DFT results

* Ba3B2S6 [C2/c]: r2SCAN+rVV10 elastic constant (C46) -1.9 GPa
* C14H20N6O8S2Zn [P-1]: r2SCAN with spin–orbit coupling valence spin splitting 0.00 meV, valence spin splitting coefficient α 0.00 eV Å, conduction spin splitting 0.00 meV, conduction spin splitting coefficient α 0.00 eV Å
* LaYAu2Ge2 [P3m1]: DFT-r2SCAN states at the Fermi level per eV per atom of its element (La 5d) 0.28, states at the Fermi level per eV per atom of its element (La 4f) 0.036, states at the Fermi level per eV per atom of its element (Y 4d) 0.31, states at the Fermi level per eV per atom of its element (Au 5d) 0.022, states at the Fermi level per eV per atom of its element (Ge 4s) 0.005, states at the Fermi level per eV per atom of its element (Ge 4p) 0.067
* AgIn2Ga2 [Ibam]: DFT-r2SCAN states at the Fermi level 0.34 per eV per atom